1. Cu4BiS4 (#166): the learned potential PET-MAD, at its own relaxed structure and not DFT's relaxed volume (MLIP only) 18.50 Å³ per atom, ML-potential formation energy at its own relaxed geometry -0.265 eV per atom, MLIP hull distance at the MLIP-optimized geometry 37 meV atom⁻¹
2. PSF3 (#160): r²SCAN+D4 lattice energy 23.0 kJ/mol
3. Ba (#229): DFT-r2SCAN magnetization M 0.00 μ_B/atom
4. SnHf3 (#221): DFT-r2SCAN mean atomic volume 21.5 Å³ per atom
5. CaCl2 (#164): r²SCAN+rVV10 G 9.9 GPa, Young's modulus 24.9 GPa
6. MoV4C5 (#187): DFT-PBE bulk modulus K 311 GPa
7. Mn2Mg5O8 (#71): DFT-r2SCAN calculated min. direct gap 0.81 eV
8. Mg2Lu2Cs3Cl13 (#5): r²SCAN+rVV10 magnetization M 0.00 μ_B/atom